Simulation summary

When Mg$_6$PdIn (P4/mmm, tetragonal) is calculated with DFT-r2SCAN (remark: metallic, and in good metals electrons carry most of the heat), the bulk modulus divided by modulus of rigidity is 2.31, the longitudinal acoustic velocity is 4.72 km/s, the transverse elastic wave velocity v$_t$ is 2.48 km/s, the average acoustic velocity is 2.77 km/s, the θ$_{Debye}$ is 303 K and the lower limit of lattice thermal conductivity is 0.73 W/m·K.
When Ni$_2$IrTe$_6$ (P-31m, trigonal) is calculated with r²SCAN+rVV10, the computed band-gap energy (incl. SOC) is 0.00 eV.
We ran r²SCAN+rVV10 on rhombohedral thallium scandium uranium sulfide Tl3Sc3US8 (R-3m) and found that its computed band gap is 0.74 eV.
When MoCrAl2B2 (Amm2) is calculated with DFT-r2SCAN, the V/N is 10.9 A^3/atom.